Simulation summary

Mn2O3 (manganic oxide) [Iba2] was studied in r2SCAN+rVV10, where its enthalpy of formation equals -2.06 eV atom⁻¹. Experimentally, Mn2O3 (bixbyite, Ia-3) has a formation enthalpy of -959 kJ/mol (298 K).

Within DFT-r2SCAN, Sc2MgGaSi [Pmc21] is found to have an enthalpy of formation of -0.64 eV atom⁻¹.